Computed values

Task: estimate the r2SCAN result for HgAg2GeSe4 in I-42m.
Answer: ρ_calc 6.28 g/cm^3, energy relative to the most stable decomposition products 8 meV atom⁻¹ and energy of cohesion 2.77 eV per atom